Calculated properties

## tetragonal CdZr [P4/nmm, no. 129], (110) slab, 4.3 Å film
r2SCAN results
density of states N(E) averaged over approximately EF ± 0.2 eV: 1.074 states/eV per atom

## cubic IrCaNaH6 [F-43m, no. 216], neutral vacant hydrogen site (Va_H), 72-atom cell
r2SCAN+D3(BJ) results
computed widest DOS gap near the Fermi level EF: 1.362 eV
computed gap between the highest occupied and lowest unoccupied levels: 1.161 eV

## monoclinic ZrSeTe [P21/m, no. 11], 2D sheet, 2 layers
r2SCAN+D3(BJ) results
cleavage energy: 0.35 J/m^2

## Sc3Te2S2 [P-1], Se substituting for S, 1 in 10
PET-MAD-S 1.6 (machine-learned potential) results
energy of substitution: 0.46 eV

## Ba2PtCu [R3m], (11-20) surface, 6.7 Å film
r2SCAN results
density of states N(E) averaged over approximately EF ± 0.2 eV: 0.639 states/eV per atom

## rhombohedral BiSn3Te4 [R-3m, no. 166], neutral interstitial oxygen (O_i), 32-atom cell, from the pure elements
HSE06 results
remark: doubtful: it includes the strain energy of another functional's geometry
ΔEf: -1.47 eV

## Li2O [Pnma], Fe substituting for Li (3-fold site), 1 in 16
PBEsol results
net spin magnetic moment per cell: 2.999 μB
maximum local spin moment: 2.724 μB

## SrLaAs2O8 [I-4], Sn substituting for As (site 1 of 2), 1 in 4
r2SCAN results
density of states N(E) averaged over approximately EF ± 0.4 eV: 0.842 states/eV per atom

## monoclinic YLuO4 [Cm, no. 8], (010) slab, 7.3 Å film
HSE06 results
ionization potential (IP): 5.10 eV

## RuCo2Rh6 [Immm]
PBEsol+DMFT results
maximum long-time d-shell magnetic moment in the paramagnetic phase: 0.545 μB
maximum equal-time d-shell moment: 1.634 μB
quasiparticle mass renormalization: 1.435

## triclinic Sn2Si4C3Ge3 [P1, no. 1], neutral tin antisite on the germanium site (Sn_Ge) (next to 3 Si and 1 Sn), 24-atom cell
HSE06 results
density of states N(E) averaged over approximately EF ± 0.4 eV: 0.165 states/eV per atom

## rhombohedral bismuth iron oxide, vanadium on the bismuth site, 1 in 8
HLE16 results
computed widest DOS gap near the Fermi level EF: 0.655 eV
computed gap between the highest occupied and lowest unoccupied levels: 0.000 eV

## SrBa2S3, thin film exposing the (100) face, about 11 Å thick ({110} on the underlying cubic axes), with Pb for the outermost Ba
PBEsol results
computed band-gap energy: 1.07 eV

## orthorhombic InAg3 [Fmmm, no. 69]
r2SCAN results
remark: doubtful
density of states N(E) averaged over approximately EF ± 0.4 eV: 0.316 states/eV per atom

## Mg2Au4CuSn [R-3m]
MN15-L results
density of states N(E) averaged over approximately EF ± 0.4 eV: 0.271 states/eV per atom

## tetragonal NbTaVC3 [I4mm, no. 107], (110) slab, 4.4 Å film
PBEsol results
work function: 3.57 eV

## tetragonal W4Nb5 [I4/mmm, no. 139], (100) slab, 9.7 Å film
vdW-DF3-opt1 results
remark: doubtful: it includes the strain energy of another functional's geometry
E_surf: 3.90 J/m^2

## tetragonal AlCo2W [P4/mmm, no. 123]
PBEsol results
density of states N(E) averaged over approximately EF ± 0.4 eV: 0.570 states/eV per atom

## rhombohedral TlRbI2 [R-3m, no. 166], (10-10) slab, 8.7 Å film
r2SCAN results
avg. NN distance rNN: 3.351 Å
film thickness measured between the outermost atomic centers: 7.947 Å
minimum nearest-neighbour distance: 3.173 Å

## triclinic Re2W2SSe7 [P1, no. 1], neutral interstitial fluorine (F_i), 24-atom cell, from the pure elements
rVV10 results
ΔEf: -2.12 eV

## orthorhombic ZnFrI3 [Cmc21, no. 36], (010) slab, 22.1 Å film
mBEEF results
E_vac − E_CBM: 2.67 eV

## tetragonal ordered In0.5Al0.5Bi [I-42d, no. 122], tin on the indium site (Sn_In), 1 in 8
HSE06 results
computed gap between the highest occupied and lowest unoccupied levels: 0.000 eV

## Sn2ZrHfSe8, 2D sheet
LDA results
remark: doubtful: it includes the strain energy of another functional's geometry
ΔHf: -0.71 eV/atom

## Hf5CdSi4 [Imma], far pair
AM05 results
density of states N(E) averaged over approximately EF ± 0.4 eV: 0.539 states/eV per atom